With r²SCAN, we obtain for PtSc6O12 (R-3) a Pt 5d contribution to N(EF) in states per eV per Pt atom of 1.01, a Sc 3d contribution to N(EF) in states per eV per Sc atom of 0.024 and an O 2p contribution to N(EF) in states per eV per O atom of 0.18.
Calculations on Y5Cu4Ag (P4/mmm) with r²SCAN yield an Y 4d contribution to N(EF) in states per eV per Y atom of 0.72, a Cu 3d contribution to N(EF) in states per eV per Cu atom of 0.093 and an Ag 4d contribution to N(EF) in states per eV per Ag atom of 0.050.
With r²SCAN, we obtain for Pa₂RhC₂ (I4/mmm) a Pa 6d contribution to N(EF) in states per eV per Pa atom of 0.37, a Pa 5f contribution to N(EF) in states per eV per Pa atom of 0.65, a Rh 4d contribution to N(EF) in states per eV per Rh atom of 0.18 and a C 2p contribution to N(EF) in states per eV per C atom of 0.074.
Calculations on Y₂CoAuC (P4/mmm) with r²SCAN yield an Y 4d contribution to N(EF) in states per eV per Y atom of 0.45, a Co 3d contribution to N(EF) in states per eV per Co atom of 0.52, an Au 5d contribution to N(EF) in states per eV per Au atom of 0.058 and a C 2p contribution to N(EF) in states per eV per C atom of 0.096.
Calculations on YCuAuIn (F-43m) with r²SCAN yield an Y 4d contribution to N(EF) in states per eV per Y atom of 0.65, a Cu 3d contribution to N(EF) in states per eV per Cu atom of 0.092, an Au 5d contribution to N(EF) in states per eV per Au atom of 0.070, an In 5s contribution to N(EF) in states per eV per In atom of 0.023 and an In 5p contribution to N(EF) in states per eV per In atom of 0.36.
Calculations on Y₃PtAg₂In₃ (P-62m) with r²SCAN yield an Y 4d contribution to N(EF) in states per eV per Y atom of 0.77, a Pt 5d contribution to N(EF) in states per eV per Pt atom of 0.17, an Ag 4d contribution to N(EF) in states per eV per Ag atom of 0.049, an In 5s contribution to N(EF) in states per eV per In atom of 0.023 and an In 5p contribution to N(EF) in states per eV per In atom of 0.46.
With r2SCAN+rVV10, we obtain for Co2SnTa4Se12 (C2/m) a Co 3d contribution to N(EF) in states per eV per Co atom of 0.093, a Sn 5s contribution to N(EF) in states per eV per Sn atom of 0.070, a Sn 5p contribution to N(EF) in states per eV per Sn atom of 0.088, a Ta 5d contribution to N(EF) in states per eV per Ta atom of 0.17 and a Se 4p contribution to N(EF) in states per eV per Se atom of 0.059.
Calculations on CrCoAs₂ (Pmn2₁) with r²SCAN yield a Cr 3d contribution to N(EF) in states per eV per Cr atom of 0.41, a Co 3d contribution to N(EF) in states per eV per Co atom of 0.51, an As 4s contribution to N(EF) in states per eV per As atom of 0.030 and an As 4p contribution to N(EF) in states per eV per As atom of 0.26.
Calculations on CaYNi₁₀ (Pmmm) with r²SCAN yield a Ca 3d contribution to N(EF) in states per eV per Ca atom of 0.15, an Y 4d contribution to N(EF) in states per eV per Y atom of 0.25 and a Ni 3d contribution to N(EF) in states per eV per Ni atom of 0.74.
Calculations on ScZr₄Pd₅ (P4/mmm) with r²SCAN yield a Sc 3d contribution to N(EF) in states per eV per Sc atom of 0.69, a Zr 4d contribution to N(EF) in states per eV per Zr atom of 1.29 and a Pd 4d contribution to N(EF) in states per eV per Pd atom of 0.29.
Calculations on Y₃Mg₃IrCuGa (P-6) with r²SCAN yield an Y 4d contribution to N(EF) in states per eV per Y atom of 1.23, an Ir 5d contribution to N(EF) in states per eV per Ir atom of 0.27, a Cu 3d contribution to N(EF) in states per eV per Cu atom of 0.078, a Ga 4s contribution to N(EF) in states per eV per Ga atom of 0.026 and a Ga 4p contribution to N(EF) in states per eV per Ga atom of 0.58.
With r²SCAN, we obtain for Ba₅Sn₄ (C2/m) a Ba 5d contribution to N(EF) in states per eV per Ba atom of 0.20, a Sn 5s contribution to N(EF) in states per eV per Sn atom of 0.009 and a Sn 5p contribution to N(EF) in states per eV per Sn atom of 0.11.